Computed values

Al3Y [P63/mmc], interstitial N next to a vacancy of Al, in a hole beside the vacant site; LAK + defect scattering theory (remark: not checked against measurements); direction-averaged residual resistivity per atomic percent in the dilute limit: 59.8 μΩ cm per at.%
CoSi₂ [No. 225], one added atom of rhodium, on a Co site, having kicked out the Co atom; PBEsol + defect scattering theory (remark: not checked against measurements; less reliable, as a host atom has left its site); dilute-limit defect resistivity per at.%: 9.76 μΩ cm per at.%
AuAl [No. 11], rearranged defect that replaces one Au with N, unit cell angle β = 92°; LAK + defect scattering theory (remark: not checked against measurements; less reliable, as a host atom has left its site); direction-averaged residual resistivity per atomic percent in the dilute limit: 26.6 μΩ cm per at.%